First-principles data

wurtzite SnC
functional: r²SCAN
computed band-gap energy: 1.10 eV